HSE06 gives dufrenoysite Pb2As2S5 a calculated E_gap of 2.29 eV. Measurements on it find a band gap of 1.64 eV (polycrystal). r²SCAN predicts that Au3Sr2As in Fmmm has a crystallographic density D_x of 9.25 g cm⁻³, an E_hull (compound itself excluded from the hull) of 36 meV atom⁻¹, a cohesive energy (E_coh) of 3.67 eV/atom and a density of states at the Fermi energy of 0.31 per eV per atom. r²SCAN gives βII-ZnLi2SiO4 (NM calculation) a crystallographic density D_x of 3.54 g cm⁻³ and a cohesive energy (E_coh) of 5.08 eV/atom. r²SCAN+rVV10 predicts that LiLaAs in P-6m2 has a net magnetic moment μ of 0.31 μB per atom. r²SCAN gives W4Gd2O15 in P21/c a shear modulus G of 28 GPa and a Young's modulus E of 71 GPa. r²SCAN gives the (114) SnRh2Ba2 surface in Immm a surface formation energy of 0.58 J/m^2. r²SCAN predicts that the (110) Cu4CaP2 surface in P42/mnm has a surface formation energy of 1.15 J/m^2. r²SCAN gives Os2NiU in P4/mmm a volume of 15.3 Å^3/atom.